Simulation summary

Task: estimate the optB88-vdW//r²SCAN+rVV10 result for an inhibitor layer of chlorotrimethylsilane (bound by SiMe3Cl + H* → SiC3H9* + HCl) on amorphous Al2O3 with 7.2 OH per nm² (1.11 nm² cell) (remark: r2SCAN+rVV10 missed its lab check on layers' densities and losses; one patch of a glass that a learned potential made; the slab has a lower form).
Answer: saturation coverage (until sites run out or further molecules gain over 0.5 eV less than the first) 2.7 molecules per nm²

Task: estimate the optB88-vdW//r²SCAN+rVV10 result for an inhibitor layer of CF3C2H4SH (bound by CF3C2H4SH → C3H4SF3* + ½ H2) on bare W(110) (1.48 nm² cell) (remark: r2SCAN+rVV10 missed its lab check on layers' densities and losses; its electronic state is in doubt).
Answer: saturation coverage (until sites run out or further molecules gain over 2.0 eV less than the first) 6.1 molecules per nm²

Task: estimate the optB88-vdW//r²SCAN+rVV10 result for an inhibitor layer of CF3C2H4SH (bound by CF3C2H4SH + OH* → C3H4SF3* + H2O) on OH-terminated amorphous SiO2 (4.1 OH nm⁻²) (lateral cell area: 1.45 nm²) (remark: r2SCAN+rVV10 missed its lab check on layers' densities and losses; one patch of a glass that a learned potential made; the full layer is unfavourable at 200 °C and 100 Pa; the slab has a lower form; this layer may not form).
Answer: saturation coverage (until sites run out or further molecules gain over 0.6 eV less than the first) 3.4 molecules per nm²

Q: What does rev-vdW-DF2//r²SCAN+rVV10 give for an inhibitor layer of hexamethyldisilazane (bound by SiMe3(NHSiMe3) → Si2C6H18N* + ½ H2) on clean Cu(111) (lateral cell area: 1.48 nm²) (remark: r2SCAN+rVV10 missed its lab check on layers' densities and losses; the full layer is unfavourable at 200 °C and 100 Pa; this layer may not form)?
A: The saturation coverage (until sites run out or further molecules gain over 0.5 eV less than the first) is 2.7 molecules per nm².

Q: What does optB88-vdW//r²SCAN+rVV10 give for an inhibitor layer of ethanol (bound by EtOH → C2H5O* + ½ H2) on clean Mo(110) (lateral cell area: 1.54 nm²) (remark: r2SCAN+rVV10 missed its lab check on layers' densities and losses)?
A: The saturation coverage (until sites run out or further molecules gain over 1.3 eV less than the first) is 5.9 molecules per nm².

Task: estimate the rev-vdW-DF2//r²SCAN+rVV10 result for an inhibitor layer of hexanethiol (bound by HexSH + OH* → C6H13S* + H2O) on OH-terminated amorphous HfO2 (6.7 OH nm⁻²) (lateral cell area: 1.19 nm²) (remark: r2SCAN+rVV10 missed its lab check on layers' densities and losses; one patch of a glass that a learned potential made; the full layer is unfavourable at 200 °C and 100 Pa).
Answer: saturation coverage (until sites run out or further molecules gain over 0.8 eV less than the first) 4.2 molecules per nm²